First-principles data

Q: What does PBE0 give for a nitrogen atom occupying an oxygen lattice site next to a strontium atom occupying a lanthanum lattice site (NO–SrLa) in hexagonal La₂O₃ (space group P3̄m1, #164) (remark: the host may rearrange around N_O–Sr_La(+1))?
A: The E(+1/-1) - E_VBM is 2.54 eV.

Q: What does HSE06 give for the C₃N₆Sc₂(011̄2) surface (space group R3̄c, #167) (top layer N, then C, from the bulk band edges)?
A: The ionization energy is 7.5 eV.

Q: What does r2SCAN+rVV10 with HSE06 band edges give for a sulfur vacancy (VS) in Hg₂MgS₃ (space group Cmc2₁, #36) (8b site (0.16, 0.33, 0.88), under growth conditions most favorable to the defect)?
A: The ΔEf(q = +2) with the Fermi energy at the VBM is -0.52 eV, the ΔEf(q = 0) with the Fermi energy at the VBM is 1.29 eV, the ΔEf(q = -1) with the Fermi energy at the VBM is 3.40 eV and the ΔEf(q = -2) with the Fermi energy at the VBM is 5.24 eV.

Q: What does r2SCAN+rVV10 give for SSe₂Zr (space group P2₁/m, #11)?
A: The monolayer strain on release from the crystal is 0.0 %, the interlayer distance in the bulk crystal is 9.22 angstrom and the shortest interlayer contact is 3.82 angstrom.